First-principles data

[MACE-MPA-0+D3(BJ) (machine-learned potential)] orthorhombic scandium aluminum nitride (Sc₇AlN₈) in Fmm2: frequency of the lowest Γ-point optical mode (negative values denote imaginary frequencies) = 107.2 cm⁻¹
[DFT-r2SCAN] trigonal Zr₂AgCu₃ intermetallic in P3m1: density of states N(E) averaged over approximately EF ± 0.2 eV = 0.596 states/eV per atom
[PET-OMat-S (machine-learned potential)] trigonal AgCuAl intermetallic in P3m1: frequency of the lowest Γ-point optical mode (negative values denote imaginary frequencies) = 88.01 cm⁻¹
[PET-OMat-S (machine-learned potential)] orthorhombic GeSi₄C₄Sn in Imm2: atomic volume = 13.3 Å³ per atom
[DFT (LDA)] β-gallium nitride, uniaxial [001] strain of +2.25%: average electron effective mass = 0.14 mₑ; vs lab value: unstrained GaN (zincblende, F-43m): electron mass 0.15 m_e
[DFT-PBEsol] TiSeTe in R3m: calculated Eg = 0.00 eV
[DFT-PBE] Cr2OSe in P-4m2, no spin: density of states N(E) averaged over approximately EF ± 0.4 eV = 1.224 states/eV per atom
[SevenNet-0 (machine-learned potential)] Cr2MoN3 in P-3m1: elastic stiffness coefficient c44 = 68.96 GPa, VRH Poisson's ratio = 0.449, longitudinal sound speed in the polycrystalline material = 6.973 km/s, aggregate shear-wave velocity VS = 2.125 km/s, θD from the mean sound velocity = 345.0 K
[DFT-PBEsol] monoclinic cesium strontium chloride in Cm, uniaxial [100] strain of +0.75%: average electron effective mass = 0.41 mₑ
[DFT (LDA)] hexagonal barium tin sulfide (BaSnS₃) in P6₃/mmc: calculated Eg = 0.20 eV
[DFT-r2SCAN] rhombohedral yttrium scandium aluminum nitride (YSc₂Al₂N₅) in R3m: hole effective mass (harmonic mean over directions) = 0.448 mₑ
[GFN1-xTB (tight binding)] orthorhombic tungsten molybdenum selenide (W₃MoSe₈) in Imm2, under biaxial strain of -0.5% in the (001) plane (remark: doubtful): average electron effective mass = 0.69 mₑ